{"compound": "the gas-phase ion-pair formation e⁻ + SeBr → Se⁺ + Br⁻ + e⁻", "method": "B2GP-PLYP-D3(BJ)//ωB97X-D3(BJ)", "remark": "not checked against measurements", "thermochemical threshold Eth(0 K) [eV]": 8.64}
{"compound": "gas-phase reaction e + BF2(NH2) → BF(NH2) + F⁺ + 2e", "method": "PBE0-D3(BJ)//ωB97X-D3(BJ)", "remark": "not checked against measurements", "thermochemical threshold Eth(0 K) [eV]": 24.53}
{"compound": "dissociative (e,2e) reaction of gas-phase SbH yielding Sb⁺ and atomic H", "method": "r2SCAN-D4//ωB97X-D3(BJ)", "remark": "not checked against measurements; an atom's spin-orbit lowering may be too small", "thermochemical threshold Eth(0 K) [eV]": 11.40}
{"compound": "gas-phase electron–TiH2Cl2 collision process yielding the TiHCl2⁺ fragment ion, a neutral H atom and 2 free electrons", "method": "ωB97M-V//ωB97X-D3(BJ)", "remark": "not checked against measurements; a ground state's spin is unsure", "thermochemical threshold Eth(0 K) [eV]": 10.95}
{"compound": "gas-phase ion-pair formation e⁻ + Zr(NH2)2(NMe2) → Zr(NH2)2⁺ + NMe2⁻ + e⁻", "method": "CCSD(T)//ωB97X-D3(BJ)", "remark": "not checked against measurements", "thermochemical threshold Eth(0 K) [eV]": 9.65}
{"compound": "gas-phase dissociative ionization e⁻ + Te(tBu) → Te⁺ + tBu + 2 e⁻", "method": "CCSD(T)//ωB97X-D3(BJ)", "remark": "not checked against measurements", "thermochemical threshold Eth(0 K) [eV]": 10.86}
{"compound": "the gas-phase dissociative electron attachment e⁻ + RuCl(OH) → RuCl⁻ + OH", "method": "r2SCAN-D4//ωB97X-D3(BJ)", "remark": "not checked against measurements", "thermochemical threshold Eth(0 K) [eV]": 2.46}
{"compound": "Bi⁺ + Cl⁻ ion-pair channel in gas-phase electron–BiCl collisions", "method": "B2GP-PLYP-D3(BJ)//ωB97X-D3(BJ)", "remark": "not checked against measurements; an atom's spin-orbit lowering may be too small", "thermochemical threshold Eth(0 K) [eV]": 6.78}
{"compound": "gas-phase dissociative ionization e⁻ + Pd(allyl)(OH) → Pd(allyl)⁺ + OH + 2 e⁻", "method": "B2GP-PLYP-D3(BJ)//ωB97X-D3(BJ)", "remark": "not checked against measurements", "thermochemical threshold Eth(0 K) [eV]": 9.74}
{"compound": "gas-phase dissociative ionization e⁻ + SbMe2(iPr) → SbMe(iPr)⁺ + CH3 + 2 e⁻", "method": "B2GP-PLYP-D3(BJ)//ωB97X-D3(BJ)", "remark": "not checked against measurements", "thermochemical threshold Eth(0 K) [eV]": 9.70}
{"compound": "the gas-phase dissociative ionization e⁻ + PH2(NEt2) → PH2 + NEt2⁺ (rearranged) + 2 e⁻", "method": "r2SCAN-D4//ωB97X-D3(BJ)", "remark": "not checked against measurements", "thermochemical threshold Eth(0 K) [eV]": 7.67}
{"compound": "gas-phase electron–C2HCl3 collision process yielding the CCl2CCl⁺ fragment ion, a neutral H atom and 2 free electrons", "system": "parent molecule: trichloroethylene", "method": "PBE0-D3(BJ)//ωB97X-D3(BJ)", "thermochemical threshold Eth(0 K) [eV]": 13.32}
{"compound": "gas-phase dissociative ionization e⁻ + HfCl(NMe2)2 → HfCl(NMe2)⁺ + NMe2 + 2 e⁻", "method": "PBE0-D3(BJ)//ωB97X-D3(BJ)", "remark": "not checked against measurements", "thermochemical threshold Eth(0 K) [eV]": 10.30}
{"compound": "the gas-phase dissociative ionization e⁻ + AlMe2(CH2Ph) → AlMe2⁺ + CH2Ph + 2 e⁻", "method": "PBE0-D3(BJ)//ωB97X-D3(BJ)", "remark": "not checked against measurements", "thermochemical threshold Eth(0 K) [eV]": 9.08}
{"compound": "the gas-phase dissociative ionization e⁻ + ZnMe(iPr) → ZnMe⁺ + iPr + 2 e⁻", "method": "r2SCAN-D4//ωB97X-D3(BJ)", "remark": "not checked against measurements", "thermochemical threshold Eth(0 K) [eV]": 9.85}
{"compound": "Ge⁺ + H⁻ ion-pair channel in gas-phase electron–GeH collisions", "method": "B2GP-PLYP-D3(BJ)//ωB97X-D3(BJ)", "remark": "not checked against measurements", "thermochemical threshold Eth(0 K) [eV]": 9.95}